DFT results

water molecule added to amorphous indium–gallium oxide (In:Ga = 1:5), either intact or as two hydroxyl groups by DFT (r2SCAN) (remark: a learned potential made the glass; not checked against measurements, and a related check on crystals missed) => standard deviation of the dissociation energy into two hydroxyls over sites next to voids 0.26 eV